Calculations on orthorhombic Co₉Cu₅ (Amm2) (+2.4% biaxial strain parallel to (001)) with SevenNet-0 (machine-learned potential) yield an elastic strain energy of 7.301 meV/atom and an average in-plane stress (tensile positive) of 4.181 GPa. With DFT (r2SCAN), we obtain for monoclinic InGaPAs (Cm) (ε_[001] = +1%, uniaxial) an elastic strain energy of 0.765 meV/atom and a longitudinal stress in uniaxial tension (+) or compression (−) of 1.028 GPa. With MACE-MPA-0+D3(BJ) (machine-learned potential), we obtain for rhombohedral IrIn₆O₁₂ (R3̄) (ε_[0001] = +1%, uniaxial) an elastic strain energy of 0.574 meV/atom and a longitudinal stress in uniaxial tension (+) or compression (−) of 1.465 GPa. With PET-OMAD-S (machine-learned potential), we obtain for a sheet of InGa2TeSe2 (+2% uniaxial strain in its plane, at right angles to a shortest lattice vector) an elastic strain energy of 2.161 meV/atom and a σ2D (uniaxial, tensile positive) of 1.015 N/m. Calculations on Ni2AuCuIn8 (P422) (+1.5% shear strain between [001] and [110]) with PET-MAD-S 1.6 (machine-learned potential) yield an elastic strain energy of 0.164 meV/atom and a shearing stress of 0.165 GPa. Calculations on monoclinic Pb₆SSeTe₄ (Cm) (-3% biaxial strain parallel to (100)) with DFT (PBEsol) yield an elastic strain energy of 26.24 meV/atom and an average in-plane stress (tensile positive) of -4.803 GPa. Calculations on monoclinic SnGe₄Si₇ (Cm) (under biaxial strain of -3% in the (010) plane, other dimensions fixed) with PET-OMat-S (machine-learned potential) yield an elastic strain energy of 24.18 meV/atom and an average in-plane stress (tensile positive) of -6.031 GPa. Calculations on orthorhombic MoIr₂Co (Ama2) (ε_[100] = +3%, uniaxial) with PET-OMat-S (machine-learned potential) yield an elastic strain energy of 16.26 meV/atom and a longitudinal stress in uniaxial tension (+) or compression (−) of 12.46 GPa. With DFT (PBEsol), we obtain for AlN (under +4.5% shear between [11̄00] and [112̄0]) an elastic strain energy of 8.043 meV/atom and a shearing stress of 5.471 GPa. Calculations on LaGa2 (P6/mmm) (+2% uniaxial strain along [1-100], other dimensions held) with PET-OMat-S (machine-learned potential) yield an elastic strain energy of 3.917 meV/atom and a longitudinal stress in uniaxial tension (+) or compression (−) of 2.589 GPa. Calculations on hexagonal YSi₂ (ε_[0001] = +2%, uniaxial) with DFT (PBEsol) (remark: doubtful) yield an elastic strain energy of 2.684 meV/atom. Calculations on monoclinic Y₂C₃N₆ (C2/m) (ε_[010] = +2%, uniaxial) with SevenNet-l3i5 (machine-learned potential) yield an elastic strain energy of 1.409 meV/atom and a longitudinal stress in uniaxial tension (+) or compression (−) of 1.708 GPa. Calculations on Nb7Sn (I4/mmm) (+1.2% biaxial strain in the (110) plane) with GFN1-xTB (tight binding) yield an elastic strain energy of 1.662 meV/atom and an average in-plane stress (tensile positive) of 1.093 GPa. Calculations on HfSe3 (P21/m) (+2% uniaxial strain along [100]) with r2SCAN+D3(BJ) yield an elastic strain energy of 2.576 meV/atom and a longitudinal stress in uniaxial tension (+) or compression (−) of 1.767 GPa. With PET-OMat-S (machine-learned potential), we obtain for orthorhombic HfZrCo₂Zn₂ (Amm2) (under +3% shear between [010] and [100]) an elastic strain energy of 3.904 meV/atom and a shearing stress of 2.718 GPa. Calculations on cubic Ru₇Al (Fm3̄m) (under +4.5% shear between [110] and [001]) with PET-MAD-S 1.6 (machine-learned potential) yield an elastic strain energy of 13.98 meV/atom and a shearing stress of 7.197 GPa.